DFT results

PBEsol run on tetragonal Sc4CSb2 in I4/mmm, Pb_{Sb}, 1 out of 10 finished: energy of substitution = 0.8 eV
LDA run on trigonal SnGeSe2 in P3m1, Li_{Ge} (site 2 of 3), 1 out of 9 (remark: doubtful: it includes the strain energy of another functional's geometry) finished: energy of substitution = -1.7 eV
r²SCAN+D3(BJ)-ATM run on orthorhombic Ga2SeS in Pmn2_1, As_{Se} (site 1 of 2), 1 out of 8 (remark: doubtful: it includes the strain energy of another functional's geometry) finished: energy of substitution = 1.7 eV
PET-MAD-S 1.6 (machine-learned potential) run on trigonal Sc2ZrN3 in P-3m1, Pb_{Zr}, 1 out of 4 finished: energy of substitution = 6.9 eV
PBEsol run on Au5Cu3Sn8 in P3m1, Al substituting for Sn (site 6 of 8), 1 in 24 finished: energy of substitution = 0.0 eV
MACE-MPA-0 (machine-learned potential) run on monoclinic Pt5Ni3Si8 in Pm, Co_{Ni} (site 1 of 3), 1 out of 6 finished: energy of substitution = -0.2 eV
r2SCAN run on triclinic Y4Zr3O12 in P-1, S_{O} (site 1 of 6), 1 out of 24 finished: energy of substitution = 3.6 eV
HSE06 run on orthorhombic Mg3V2O8 in Cmce, Co_{Mg} (site 1 of 2), 1 out of 6 finished: energy of substitution = 2.6 eV
SevenNet-0 (machine-learned potential) run on ilmenite-type LiNbO3 in R-3, Ta_{Li}, 1 out of 8 finished: energy of substitution = 1.1 eV
MACE-MPA-0 (machine-learned potential) run on trigonal HgZn3Se3Te in P3m1, Bi_{Te}, 1 out of 4 finished: energy of substitution = 0.9 eV
HSE06 run on chalcopyrite CdGeAs2 in I-42d, Pb_{Cd}, 1 out of 8 (remark: doubtful: it includes the strain energy of another functional's geometry) finished: energy of substitution = 1.7 eV
r2SCAN run on monoclinic Zr4Ta2C5 in C2/m, N_{C} (site 2 of 3), 1 out of 15 finished: energy of substitution = -1.5 eV